| Compound | Symmetry | Theory | Mean density of states in a window of roughly ±0.2 eV centred on EF [states/eV per atom] |
|---|---|---|---|
| TaNi2B2 (tantalum nickel boride) | I4/mmm | HSE | 0.380 |